According to r2SCAN meta-GGA, the (20-1) surface of Ba3Ga4Si2 (space group C2/m) (ending in Ga over Ba) has an E_vac − EF of 3.30 eV. According to r2SCAN meta-GGA, the (101) surface of TbRh2B2C (space group I4/mmm) (ending in Tb over Rh) has an E_vac − EF of 3.18 eV. According to r2SCAN meta-GGA, the (110) ScMgGa2 surface (space group #123) (ScMg-terminated, with 2 Ga beneath) has an E_vac − EF of 3.49 eV. According to r2SCAN meta-GGA, the (110) Heusler Ru2MnGa surface (space group #225) (Ru2MnGa-terminated, with Ru2MnGa beneath) has an E_vac − EF of 4.57 eV. According to r2SCAN meta-GGA, the (110) CaRu2Al10 surface (space group #63) (terminated by a half layer of Al, with 2 Al beneath) has an E_vac − EF of 3.90 eV. According to r2SCAN meta-GGA, the (10-11) ScZrAu2Ga2 surface (space group #187) (terminated by a half layer of Au, with Ga beneath) has an E_vac − EF of 3.89 eV. According to r2SCAN meta-GGA, the (101) Y2Al surface (space group #62) (Y-terminated, with Al and 2 Y beneath) has an E_vac − EF of 3.33 eV. According to r2SCAN meta-GGA, the (001) surface of LaRuSi3 (space group I4mm) (ending in Ru over 2 Si) has an E_vac − EF of 4.24 eV. At the r2SCAN meta-GGA level, the (0001) Sc2Hf3N4 surface (space group #164) (Hf-terminated, with N beneath) shows an E_vac − EF of 4.73 eV. At the r2SCAN meta-GGA level, the (11-20) Chevrel-phase TlMo6S8 surface (S-terminated, with MoS beneath) shows an E_vac − EF of 5.10 eV. According to r2SCAN meta-GGA, the (110) A15 Nb3Si surface (space group #223) (Nb-terminated, with Nb and Nb beneath) has an E_vac − EF of 3.64 eV. According to r2SCAN meta-GGA, the (110) surface of TmMn12 (space group I-4m2) (ending in 2 Mn over 2 Mn and 2 Mn) has an E_vac − EF of 4.07 eV.